Computed values

Q: What does r²SCAN give for Ag2PdSn (F-43m, #216)?
A: The mean Bader basin volume (Ag) is 16.9 Å³, the mean Bader basin volume (Pd) is 18.2 Å³ and the mean Bader basin volume (Sn) is 18.7 Å³.

Task: estimate the r²SCAN result for Ca4InGe (C2/c).
Answer: mean Bader basin volume (Ca) 18.2 Å³, mean Bader basin volume (In) 74.2 Å³ and mean Bader basin volume (Ge) 40.9 Å³

Q: What does r²SCAN give for Mg3Mo2O8(SeO3) (P-1, #2)?
A: The mean Bader basin volume (Mg) is 4.7 Å³, the mean Bader basin volume (Mo) is 9.1 Å³, the mean Bader basin volume (Se) is 15.4 Å³ and the mean Bader basin volume (O) is 14.3 Å³.

Task: estimate the r²SCAN result for LaY4Ag5 (P4/mmm, #123).
Answer: mean Bader basin volume (La) 25.1 Å³, mean Bader basin volume (Y) 17.2 Å³ and mean Bader basin volume (Ag) 30.3 Å³

Task: estimate the r²SCAN result for RhSn (P6/mmm, #191).
Answer: mean Bader basin volume (Rh) 18.0 Å³ and mean Bader basin volume (Sn) 20.8 Å³

Q: What does r²SCAN give for Y4Sc3 (R-3, #148)?
A: The mean Bader basin volume (Y) is 26.8 Å³ and the mean Bader basin volume (Sc) is 33.3 Å³.

Task: estimate the r²SCAN result for Mg3TiPt4 (P4/mmm, #123).
Answer: mean Bader basin volume (Mg) 5.2 Å³, mean Bader basin volume (Ti) 9.4 Å³ and mean Bader basin volume (Pt) 24.8 Å³

Task: estimate the r²SCAN result for Rh3PtBi4 (P2/m, #10).
Answer: mean Bader basin volume (Rh) 19.0 Å³, mean Bader basin volume (Pt) 22.1 Å³ and mean Bader basin volume (Bi) 23.2 Å³

Task: estimate the r²SCAN result for Fe2VGa (P4/mmm, #123).
Answer: mean Bader basin volume (Fe) 12.8 Å³, mean Bader basin volume (V) 9.8 Å³ and mean Bader basin volume (Ga) 12.9 Å³

Task: estimate the r²SCAN result for Y3Pt5Cu2 (P4/mbm, #127).
Answer: mean Bader basin volume (Y) 14.1 Å³, mean Bader basin volume (Pt) 22.7 Å³ and mean Bader basin volume (Cu) 11.6 Å³

Q: What does r²SCAN give for La4Ir2Ag5 (P2/m)?
A: The mean Bader basin volume (La) is 22.6 Å³, the mean Bader basin volume (Ir) is 24.8 Å³ and the mean Bader basin volume (Ag) is 26.5 Å³.

Q: What does r²SCAN give for MgRhAu2 (P4/mmm, #123)?
A: The mean Bader basin volume (Mg) is 5.3 Å³, the mean Bader basin volume (Rh) is 18.3 Å³ and the mean Bader basin volume (Au) is 20.3 Å³.

Q: What does r2SCAN+rVV10 give for KLiPu2Te4 (Cmcm)?
A: The mean Bader basin volume (K) is 22.8 Å³, the mean Bader basin volume (Li) is 3.7 Å³, the mean Bader basin volume (Pu) is 23.5 Å³ and the mean Bader basin volume (Te) is 48.6 Å³.

Task: estimate the r2SCAN+rVV10 result for In6BrCl5 (C2/m, #12).
Answer: mean Bader basin volume (In) 28.1 Å³, mean Bader basin volume (Br) 34.8 Å³ and mean Bader basin volume (Cl) 30.3 Å³

Task: estimate the r²SCAN result for Tb(HCO2)3 (terbium triformate) (R3m, #160).
Answer: mean Bader basin volume (Tb) 13.7 Å³, mean Bader basin volume (H) 4.2 Å³, mean Bader basin volume (C) 5.7 Å³ and mean Bader basin volume (O) 13.3 Å³

Q: What does r²SCAN give for CuScSnS3 (Pnma, #62)?
A: The mean Bader basin volume (Cu) is 12.3 Å³, the mean Bader basin volume (Sc) is 10.2 Å³, the mean Bader basin volume (Sn) is 21.3 Å³ and the mean Bader basin volume (S) is 24.7 Å³.

Q: What does r²SCAN give for Zr3Au5 (P4/mmm, #123)?
A: The mean Bader basin volume (Zr) is 13.9 Å³ and the mean Bader basin volume (Au) is 22.2 Å³.

Task: estimate the r²SCAN result for Ba3AgZn2 (P4/mmm, #123).
Answer: mean Bader basin volume (Ba) 31.0 Å³, mean Bader basin volume (Ag) 38.3 Å³ and mean Bader basin volume (Zn) 36.5 Å³

Q: What does r2SCAN+U give for Ce2AtBr5 (Pm, #6)?
A: The mean Bader basin volume (Ce) is 20.9 Å³, the mean Bader basin volume (At) is 50.2 Å³ and the mean Bader basin volume (Br) is 35.0 Å³.

Task: estimate the r²SCAN result for Zn3GaAl3 (P63/m).
Answer: mean Bader basin volume (Zn) 16.0 Å³, mean Bader basin volume (Ga) 19.1 Å³ and mean Bader basin volume (Al) 14.1 Å³

Task: estimate the r²SCAN result for Co24Pt5 (I-43m, #217).
Answer: mean Bader basin volume (Co) 10.5 Å³ and mean Bader basin volume (Pt) 17.0 Å³

Task: estimate the r²SCAN result for Dy3ReO7 (C2221, #20).
Answer: mean Bader basin volume (Dy) 13.4 Å³, mean Bader basin volume (Re) 10.7 Å³ and mean Bader basin volume (O) 13.3 Å³

Q: What does r2SCAN+rVV10 give for NaScSnBr6 (P-31c, #163)?
A: The mean Bader basin volume (Na) is 9.1 Å³, the mean Bader basin volume (Sc) is 10.4 Å³, the mean Bader basin volume (Sn) is 23.7 Å³ and the mean Bader basin volume (Br) is 38.1 Å³.

Task: estimate the r²SCAN result for VMnGe (Pnma, #62).
Answer: mean Bader basin volume (V) 11.5 Å³, mean Bader basin volume (Mn) 12.4 Å³ and mean Bader basin volume (Ge) 18.9 Å³